Simulation summary

Q: What does PBE0-D3(BJ)/SMD//B3LYP-D4 with 12 explicit outer waters give for the aqueous equilibrium [Bi(NH3)3(H2O)5]³⁺ + NH3 ⇌ [Bi(NH3)4(H2O)4]³⁺ + H2O (remark: the same calculation in ωB97M-V/SMD missed its lab check; the method's mean absolute error on like measurements is 3.3 log units)?
A: The log10 of the binding constant at 25 °C is 5.7.

Q: What does r2SCAN-D4/SMD//B3LYP-D4 with 12 explicit outer waters give for the formation of [Sn(NH2OH)(H2O)4]²⁺ from [Sn(H2O)5]²⁺ and NH2OH in aqueous solution with release of H2O (ligand, in any protonation state: hydroxylamine) (remark: the same calculation in ωB97M-V/SMD missed its lab check; the method's mean absolute error on like measurements is 2.9 log units)?
A: The log10 of the binding constant at 25 °C is 0.1.